1. HfSeS/Mo0.75W0.25Te2 heterobilayer: r2SCAN+rVV10 with HSE06 band edges CBM of HfSeS relative to Mo0.75W0.25Te2 -0.980 eV
2. SiH on MoS2: r2SCAN+rVV10 with HSE06 band edges CBM of SiH relative to MoS2 1.536 eV
3. GeS/MoS2 heterobilayer: r2SCAN+rVV10 with HSE06 band edges CBM of GeS relative to MoS2 0.978 eV
4. WTeSe/WSi2N4 heterobilayer: r2SCAN+rVV10 with HSE06 band edges CBM of WTeSe relative to WSi2N4 -0.965 eV
5. MoTeSe/MoTe2 heterobilayer: r2SCAN+rVV10 with HSE06 band edges CBM of MoTeSe relative to MoTe2 -0.392 eV
6. SnSe2/MoSeTe heterobilayer: r2SCAN+rVV10 with HSE06 band edges (remark: unreliable, as it has next to no gap) CBM of SnSe2 relative to MoSeTe -1.239 eV
7. MoTe2/MgPSe3 heterobilayer: r2SCAN+rVV10 with HSE06 band edges CBM of MoTe2 relative to MgPSe3 -0.130 eV
8. PtTeSe/PtSe2 heterobilayer: r2SCAN+rVV10 with HSE06 band edges CBM of PtTeSe relative to PtSe2 -0.333 eV
9. MoS2/MoO3 heterobilayer: r2SCAN+rVV10 with HSE06 band edges (remark: unreliable, as it has next to no gap) CBM of MoS2 relative to MoO3 1.502 eV
10. WSTe/MoSSe heterobilayer: r2SCAN+rVV10 with HSE06 band edges CBM of WSTe relative to MoSSe 0.604 eV
11. HfS2/MoSTe heterobilayer: r2SCAN+rVV10 with HSE06 band edges (remark: unreliable, as it has next to no gap) CBM of HfS2 relative to MoSTe -1.152 eV
12. ZrSe2/ZrS2 heterobilayer: r2SCAN+rVV10 with HSE06 band edges CBM of ZrSe2 relative to ZrS2 0.082 eV